HSE run on Cu2AlGaS4 (C2) finished: lattice constant a = 7.572 Å, lattice constant b = 10.49 Å, lattice constant c = 5.353 Å, density = 3.889 g/cm³, mean distance to the nearest neighbour = 2.283 Å, mean distance from Al to its 4 nearest neighbours = 2.263 Å
HSE run on keatite (silicon(IV) oxide) (P43212), F at the O position (site 1 of 3), on 1 of 24 sublattice sites finished: lattice constant a = 7.553 Å, lattice constant c = 8.804 Å, change in volume per atom = -1.754 %
r²SCAN run on K2NaCrH6 (Fm-3m) finished: lattice constant a = 8.093 Å, density = 1.995 g/cm³, mean distance to the nearest neighbour = 2.029 Å, shortest distance between two atoms = 1.749 Å
HSE run on monoclinic LiCaGaN2 (P21/c), P at the N position (site 2 of 2), on 1 of 16 sublattice sites finished: lattice constant a = 5.833 Å, lattice constant b = 7.017 Å, lattice constant c = 5.973 Å, mean distance from the doped site to its 4 nearest neighbours = 2.289 Å, change in volume per atom = 4.515 %
r²SCAN run on monoclinic CdSiPAs (Cc) finished: lattice constant a = 8.212 Å, lattice constant b = 8.217 Å, lattice constant c = 6.694 Å
HSE run on monoclinic SrCa3Hf4O12 (Pm), S at the O position (site 4 of 8), on 1 of 24 sublattice sites finished: lattice constant a = 5.657 Å, lattice constant b = 8.267 Å, lattice constant c = 5.728 Å, mean distance from the doped site to its 4 nearest neighbours = 2.558 Å, change in volume per atom = 3.300 %
r²SCAN run on InGaAl2P4 (I-4) finished: lattice constant a = 5.573 Å, lattice constant c = 11.15 Å
r²SCAN run on delafossite CuAlO2 (R-3m), Se substituting for O, 1 in 14 finished: lattice constant a = 2.904 Å, lattice constant c = 17.11 Å, mean distance from the doped site to its 4 nearest neighbours = 2.410 Å, change in volume per atom = 5.125 %
r²SCAN run on orthorhombic ScGa2AlN4 (Amm2), Se at the N position (next to 1 Al, 2 Ga and 1 Sc), on 1 of 16 sublattice sites finished: lattice constant a = 3.276 Å, lattice constant b = 6.636 Å, lattice constant c = 9.199 Å, mean distance from the doped site to its 4 nearest neighbours = 2.406 Å, change in volume per atom = 5.066 %
r²SCAN run on tetragonal CaYIn6 (P4/mmm), La at the Y position, on 1 of 4 sublattice sites finished: lattice constant a = 4.670 Å, lattice constant c = 9.322 Å, mean distance from the doped site to its 12 nearest neighbours = 3.344 Å, change in volume per atom = 1.324 %
HSE run on β-Na2ThF6, Cl at the F position (3-fold site), on 1 of 18 sublattice sites finished: lattice constant a = 6.045 Å, lattice constant c = 3.857 Å, mean distance from the doped site to its 3 nearest neighbours = 2.813 Å, change in volume per atom = 3.810 %
r²SCAN run on ZrAuGa (P63mc) finished: lattice constant a = 4.380 Å, lattice constant c = 6.708 Å, density = 10.66 g/cm³, mean distance to the nearest neighbour = 2.676 Å, shortest distance between two atoms = 2.598 Å
r²SCAN run on orthorhombic W3Mo5N4 (Pmm2) finished: lattice constant a = 4.272 Å, lattice constant b = 4.288 Å, lattice constant c = 7.881 Å
r²SCAN run on delafossite ScCuO2 (R-3m), Cd substituting for Cu, 1 in 7 finished: lattice constant a = 3.205 Å, lattice constant c = 17.41 Å, mean distance from the doped site to its 2 nearest neighbours = 2.178 Å, change in volume per atom = 1.578 %
r²SCAN run on orthorhombic Sc2IrCrO8 (Cmmm), Cl at the O position (next to 1 Cr and 2 Sc), with 6.25% chlorine finished: lattice constant a = 6.689 Å, lattice constant b = 6.616 Å, lattice constant c = 6.241 Å, mean distance from the doped site to its 3 nearest neighbours = 2.364 Å, change in volume per atom = 4.007 %
r²SCAN run on monoclinic ScZr4In (C2/m) finished: lattice constant a = 4.452 Å, lattice constant b = 14.46 Å, lattice constant c = 4.293 Å